Calculated properties

Formula; Symmetry; System; Theory; Remark; Result
ordered Ga0.5Al0.5Sb; P-4m2; Pt interstitial, ordered alloy, at the chemical-potential limit that minimizes the defect formation energy, μ_Pt = -1.91 eV referenced to the element; r²SCAN+rVV10 with HSE06 band edges; "a lower state may be missing; not checked against measurements"; "ΔE_f(q = 0) with the Fermi energy at the VBM 2.67 eV; ΔE_f(q = -1) with the Fermi energy at the VBM 4.14 eV; ΔE_f(q = -2) with the Fermi energy at the VBM 5.30 eV; defect formation energy E^f for a mid-gap Fermi level 2.67 eV"
amorphous In-Zn oxide (In:Zn = 1:2); -; "In atom (bonded to 5 O; to 6 O without the defect; 3.42 Å from the defect) at an O vacancy with two H 4.3 Å away (charge 0; as two H on metals; the missing O was bonded to 4 In; the metals nearest to the vacant site are In at 2.2 Å, In at 2.7 Å, In at 2.7 Å, In at 2.9 Å and Zn at 3.0 Å)"; DFT-r2SCAN; "such values missed their lab check, which had only other elements; a learned potential made the glass; includes a lasting rearrangement of the glass"; "¹¹⁵In NMR quadrupolar coupling parameter C_Q 261 MHz; quadrupolar asymmetry parameter η_Q 0.24"
the gas-phase ligand exchange Ta(CH3)2Br3 + Al(CH3)3 → Ta(CH3)3Br2 + Al(CH3)2Br; -; -; r²SCAN-D4 on a saddle from the learned potential OrbMol-v2; "not checked against measurements; DFT didn't confirm this saddle"; electronic energy of the transition state for step 2 of 2 on the singlet pathway relative to the separated reactants -42.7 kJ mol⁻¹
rhombohedral LaAlO3; R-3c; Ni on Al's site, in its lowest form at each charge; DFT-HSE06; "rough, as the host's stress is far from linear; the supercell may bias an open shell's anisotropy; not checked against measurements"; "defect level E(0/-1) − E_v, hydrostatic strain with ΔV/V₀ = -1.5% 1.666 eV; defect level E(0/-1) − E_v, hydrostatic strain with ΔV/V₀ = +1.5% 1.469 eV; Fermi level above E_V at which the stable charge state changes between 0 and -1, with +2% biaxial strain in the (001) plane 1.266 eV; ε(0/-1) − E_VBM for the lowest-energy orientation under [100] uniaxial stress at -1% strain 1.539 eV; ε(0/-1) − E_VBM for the lowest-energy orientation under [100] uniaxial stress at +1% strain 1.525 eV"
GaAs (gallium arsenide); F-43m; Si_As at the perfect screw dislocation, Burgers vector 1/2⟨110⟩, line along ⟨110⟩, core structure: glide set, reconstructed with a double period, one defect per 16.0 Å of line; DFT-r2SCAN; -; "Si nearest-neighbour distance at the dislocation core (q = -1) 2.36 Å; Löwdin atomic charge of Si at the dislocation core (defect charge state -1) 0.06 e; lowest-energy site to core center distance (q = -1) 0.7 Å; excess Voronoi volume of its most stable site in the clean dislocation core, for charge state -1 5.6 %"
pristine InP(110); -; band of the In-Cl stretch of Cl bonded to In (one mode per cell) at the reacting site after the step HfCl4 → HfCl3* + Cl*, cell covering 1.5 square nanometres; r²SCAN+rVV10; "not checked against measurements; noisy force constants; the product may have lower forms"; IR band intensity per simulation cell (electric field along the surface normal) 4.1 km/mol
a-Ga-Zn-O (cation ratio Ga:Zn = 5:1); -; "O atom (bonded to 4 Ga; to 3 Ga without the defect; 3.85 Å from the defect) at an O vacancy (charge +2; the missing O was bonded to 2 Ga and 1 Zn; nearest metals Ga at 1.6 Å, Ga at 2.4 Å, Zn at 2.8 Å, Ga at 3.4 Å and Ga at 3.6 Å)"; DFT-r2SCAN; "not checked against measurements; a learned potential made the glass; without the cell's charged background, about 0.2 eV higher per unit of positive charge; with the core hole its sign may differ"; "O 1s XPS binding energy shift (initial-state approximation) referenced to the mean of all O sites in the defect-free film 0.12 eV; initial-state chemical shift of the O 1s XPS binding energy from the same atom's defect-free value 0.19 eV"
amorphous indium gallium zinc oxide with an atomic ratio of In:Ga:Zn = 2:1:3; -; O atom (bonded to 2 In and 1 Zn at 2.02 to 2.23 Å), pristine, quenched model 4; LAK on r²SCAN geometries; "such values missed their lab check; a learned potential made the glass"; ¹⁷O quadrupole coupling C_Q (eQV_zz/h) 4.17 MHz
amorphous indium gallium zinc oxide with an atomic ratio of In:Ga:Zn = 3:1:1; -; "O atom (bonded to 3 In and 1 Zn; 2.51 Å from the defect) at an O vacancy holding one H (charge -1; as H on metal; the missing O was bonded to 3 In and 1 Zn; nearest metals In at 2.0 Å, Zn at 2.2 Å, In at 2.3 Å, In at 2.3 Å and Ga at 3.0 Å)"; DFT-r2SCAN; "not checked against measurements; a learned potential made the glass; it may ionize in a larger cell; metals trap two of the electrons, and in HSE06 such forms are almost never as stable as charge +1; includes a lasting rearrangement of the glass; without the cell's charged background, about 0.2 eV higher per unit of positive charge; with the core hole its sign may differ"; "O 1s XPS binding energy shift (initial-state approximation) referenced to the mean of all O sites in the defect-free film 0.05 eV; initial-state chemical shift of the O 1s XPS binding energy from the same atom's defect-free value -0.10 eV"
isolated Mo adatom on Al(111) with 25% Pd in the top layer; -; -; transition-state theory on r²SCAN+rVV10; "not checked against measurements; the adatom is partly embedded, or the surface buckles under it; functionals disagree on its spin; the added element's arrangement is assumed; the prefactor is assumed, and may be tenfold off; only a scale, as the barrier is under 3 kT"; "per-path rate constant for adatom exchange with a surface atom at 25 °C 1e+12 s⁻¹; per-path rate constant for adatom exchange with a surface atom at 100 °C 1.4e+12 s⁻¹; per-path rate constant for adatom exchange with a surface atom at 250 °C 2e+12 s⁻¹; per-path rate constant for adatom exchange with a surface atom at 400 °C 2.5e+12 s⁻¹"
OsAl; Pm-3m; substitutional Na on the Al site; RPBE on r²SCAN geometries; not checked against measurements; dissolution energy of Na with elemental bulk Na and Al as reference states 4.72 eV
In at the fcc Rh Σ5 (210)[001] symmetric tilt GB; -; solute on the Rh site 1.9 Å away from the interface plane, boundary area of 0.81 nm² per solute atom; DFT-r2SCAN; this method missed its lab check; dopant or impurity segregation energy, bulk Rh substitutional site as zero (negative if trapped) -0.51 eV
interstitially incorporated Ti in amorphous AlN; -; cell average, taking the minimum-energy configuration from each cell; DFT-r2SCAN; "not checked against measurements; a learned potential made the glass"; ε(2+/4+) − E_v 0.74 eV
bixbyite yttrium oxide; -; Y vacancy paired with substitutional Si on the Y site, charge -1, spin 1/2, on the Y site with 6 O at a mean 2.28 Å and the Y site with 6 O at a mean 2.28 Å, about C1 symmetry, nucleus: Si with 4 O at 1.65 to 1.69 Å, part of the defect, 3.04 Å from the atom with the most spin; r²SCAN on HSE06 geometries; this charge is never the stable one; Voronoi spin population of the atom -0.003 electrons
LiTaO3 (lithium tantalate); R3c; brittle cleavage parallel to the (11-20) crystallographic plane, LiNbO3 structure type, corrugated cleavage plane, 0.72 Å interlock, both surfaces O-terminated; DFT-r2SCAN; -; "decohesion energy without relaxation at a separation of 0.15 Å beyond the equilibrium interplanar spacing 0.135 J m-2; decohesion energy without relaxation at a separation of 0.3 Å beyond the equilibrium interplanar spacing 0.476 J m-2; decohesion energy without relaxation at a separation of 0.45 Å beyond the equilibrium interplanar spacing 0.932 J m-2; decohesion energy without relaxation at a separation of 0.6 Å beyond the equilibrium interplanar spacing 1.439 J m-2; decohesion energy without relaxation at a separation of 0.8 Å beyond the equilibrium interplanar spacing 2.114 J m-2; decohesion energy without relaxation at a separation of 1.05 Å beyond the equilibrium interplanar spacing 2.869 J m-2"
gas-phase dissociative ionization e⁻ + GeH3(hmds) → GeH2(hmds) + H⁺ + 2 e⁻; -; hmds: bis(trimethylsilyl)amido; r²SCAN-D4//ωB97X-D3(BJ); not checked against measurements; thermochemical reaction threshold ΔE(0 K) 16.92 eV
rhombohedral bismuth selenide; -; K interstitial; r²SCAN+rVV10; -; potassium Bader net charge at a total defect charge of +1 0.73 e
4H-SiC (P63mc) with O on 6.25% of the Si sites (3.0×10²¹ cm⁻³); -; periodic array of neutral dopants, site beside 4 C (quasi-cubic), at the undoped r2SCAN lattice, site symmetry m, no spin-orbit coupling; DFT-r2SCAN; "not checked against measurements; the structure may be peculiar to so small a cell; another form is close in energy, and other methods may prefer it; the valence band edge is ill-defined"; "calculated mean energy of the O p level in the gap above the valence band edge 0.19 eV; calculated O p gap-state band bottom, measured from the valence-band maximum -0.06 eV; calculated top of the O p impurity level in the band gap, relative to the valence band maximum 0.52 eV; occupancy of the O p level in the band gap 100 %; fraction of the O p level in the band gap residing on O 34 %"
gas-phase ligand exchange Sb(N(CH3)2)3 + Zn(C2H5)2 → Sb(N(CH3)2)2(C2H5) + Zn(N(CH3)2)(C2H5); -; -; transition-state theory with Eckart tunneling on PBE0-D3(BJ)//ωB97X-D3(BJ); not checked against measurements; "decadic logarithm of the reaction rate constant in cm³ per molecule per second at 100 °C in the high-pressure limit -23.3; decadic logarithm of the reaction rate constant in cm³ per molecule per second at 200 °C in the high-pressure limit -21.9; decadic logarithm of the reaction rate constant in cm³ per molecule per second at 300 °C in the high-pressure limit -21.0; decadic logarithm of the reaction rate constant in cm³ per molecule per second at 400 °C in the high-pressure limit -20.3"
amorphous In-Ga oxide (In:Ga = 3:1); -; "In atom (bonded to 6 O; 3.76 Å from the defect) at an O vacancy holding two H (charge +2; as one H on metal and a hydroxyl; the missing O was bonded to 4 In; nearest metals In at 2.2 Å, In at 2.2 Å, In at 2.2 Å, In at 2.7 Å and In at 3.8 Å)"; DFT-r2SCAN; "not checked against measurements; a learned potential made the glass; without the cell's charged background, about 0.2 eV higher per unit of positive charge; with the core hole its sign may differ"; "In 1s XPS binding energy shift (initial-state approximation) referenced to the mean of all In sites in the defect-free film -0.01 eV; initial-state chemical shift of the In 1s XPS binding energy from the same atom's defect-free value 0.21 eV"
bare Ta(110); -; "C atom (in C2H5Al; bonded to 2 H and Al, and to 3 Ta of the surface) of reacted AlMe3 (split into C2H5Al (on Ta), H (on Ta) and CH3 (on Ta)), coverage 0.81 per nm²"; PBEsol ΔSCF on r²SCAN+rVV10 geometries; "not checked against measurements; other products may be lower"; ΔBE(C 1s) vs. C bonded to 3 H and Al in AlMe3(g) (adsorbate-free surface work function added) -1.01 eV
wurtzite aluminum nitride; P6_3mc; H interstitial paired with substitutional Be on the Al site, charge 0, C3v symmetry, atom: the defect's Be, with 3 N, 1 H and 3 Al as neighbours; DFT-r2SCAN; -; "Einstein frequency along the stiffest axis (all other atoms fixed) 639 cm-1; ν̃_E (intermediate-stiffness axis, all other atoms fixed) 637 cm-1; Einstein wavenumber along the softest principal axis (all other atoms fixed) 516 cm-1"
a-In-Ga-O (cation ratio In:Ga = 2:1); -; "Ga atom (with a share of the trapped electrons; neighbours O at 1.91, 1.94 and 1.95 Å; nearest metal In at 2.72 Å; 3.99 Å from the defect) at an O vacancy holding one H (charge -1; as H on metal; the missing O was bonded to 2 In and 1 Ga; nearest metals Ga at 1.9 Å, In at 2.1 Å, In at 2.3 Å, In at 3.2 Å and Ga at 3.3 Å)"; DFT-r2SCAN; "a learned potential made the glass; metals trap two of the electrons, and in HSE06 such forms are almost never as stable as charge +1"; increase in s-electron count within the atomic sphere relative to the same atom without the defect 0.10
hydroxylated monoclinic HfO2(-111), with 2.3 terminal OH and 2.3 bridging OH per nm²; -; band of the Hf-O stretch of OH bonded to two Hf (one mode per cell) at the reacting site after the step O-MoF5* + H2O → O-MoF4(OH)* + HF (earlier: MoF6 binds at O-H and loses F as HF), 1.3 nm² cell; DFT-PBEsol; "such values missed their lab check in r2SCAN+rVV10; other bonds also changed, which the equation doesn't show; the product may have lower forms; less sure, as it couples to atoms that were held"; harmonic vibrational wavenumber ν̃ 490 cm-1
Si:Ti (Fd-3m, [Ti] = 7.7×10²⁰ cm⁻³, 1.56% of Si sites); -; periodic neutral impurities, r2SCAN lattice of the undoped host, spin-orbit coupling neglected; HSE06 on r²SCAN geometries; not checked against measurements; rms electron–impurity matrix element times supercell volume at momentum transfer 0.58 Å⁻¹, 0.04 eV from the band edge 42 eV Å³
SiCl3N(CH3)2 adsorbed on Ni/Si-terminated NiSi(010) (axes b < a < c); -; -; detailed balance with unit sticking on optB88-vdW//rev-vdW-DF2; the same calculation in rev-vdW-DF2 missed its lab check on binding energies; "common logarithm of the desorption rate coefficient k_des in s⁻¹ at 200 °C 9.4; common logarithm of the desorption rate coefficient k_des in s⁻¹ at 300 °C 10.8; common logarithm of the desorption rate coefficient k_des in s⁻¹ at 400 °C 11.7"
amorphous indium gallium zinc oxide with an atomic ratio of In:Ga:Zn = 1:3:6; -; "O atom (bonded to 1 Ga and 3 Zn; 3.43 Å from the defect) at interstitial H (charge -1; as a hydroxyl; nearest metals Ga at 2.3 Å, Zn at 2.3 Å, Zn at 2.6 Å, Zn at 2.7 Å and Zn at 2.8 Å)"; DFT-r2SCAN; "not checked against measurements; a learned potential made the glass; metals trap two of the electrons, and in HSE06 such forms are almost never as stable as charge +1; without the cell's charged background, about 0.2 eV higher per unit of positive charge; with the core hole its sign may differ"; "O 1s XPS binding energy shift (initial-state approximation) referenced to the mean of all O sites in the defect-free film 0.60 eV; initial-state chemical shift of the O 1s XPS binding energy from the same atom's defect-free value -0.08 eV"
NH2 adsorbate on β-phase Si3N4(0001) with 6.0 Si-H and 6.0 NH nm⁻²; -; coverage 0.67 per nm², reacted: its N on 1 Si, H came loose from the slab, and in the surface 1 Si-H bond opened; RPBE-D3//r²SCAN+rVV10; "not checked against measurements; other products may be lower"; reactive adsorption energy from the gas (negative if exothermic) -0.78 eV
net deposition reaction 5 Ti(N(CH3)2)4(gas) + 3 Si2H6(gas) = Ti5Si3(solid) + 20 CH3NCH2(gas) + 13 H2(gas) + 3 SiH4(gas); -; -; ωB97M(2) with measured sublimation enthalpies and rev-vdW-DF2's formation energy of the solid; the same calculation in ωB97M-V missed its lab check; ΔH(298 K) of reaction 21.54 eV
a-In-Zn-O (cation ratio In:Zn = 1:3); -; "H atom (neighbours Zn at 1.56 Å (which has 3 O); nearest O at 2.61 and 2.67 Å) at interstitial H (charge -1; as H on metal; nearest metals Zn at 1.6 Å, Zn at 2.4 Å, Zn at 2.4 Å, Zn at 2.7 Å and Zn at 3.2 Å)"; LAK on r²SCAN geometries; "such values missed their lab check, which had only other elements; a learned potential made the glass; usually not the lowest form at this charge; includes a lasting rearrangement of the glass"; "²H quadrupole coupling constant C_Q 0.074 MHz; quadrupolar asymmetry parameter η_Q 0.05"
Nb_6 adsorbed on pristine rutile TiO2(110); -; most stable configuration found, no reaction with the surface; DFT-PBEsol; "the same calculation in r2SCAN+rVV10 missed its lab check; rests on an intact structure that is metastable against reacting with the surface; the program warned about an electronic state; a cluster reacted with the surface in this method; depends on the slab's thickness"; "formation energy per metal atom (reference: bulk metal) 1.29 eV; cluster binding energy per atom with respect to atoms in vacuum (> 0 if bound) 6.41 eV; fragmentation energy into adsorbed clusters of 4 and 2 atoms 0.72 eV; fragmentation energy into adsorbed clusters of 3 and 3 atoms 2.55 eV"
an O vacancy near the interface of amorphous Al2O3 on bixbyite In2O3(001); -; 5.1 Å into the amorphous Al2O3 from interface 2, at a site bonded to 3 Al; DFT-HSE06; "one site in one model; the defect moves or rebonds away from this site"; "total spin magnetic moment (q = +2) 0.00 μB; d(Al–Al), shortest across the vacancy in the +2 charge state 3.09 Å"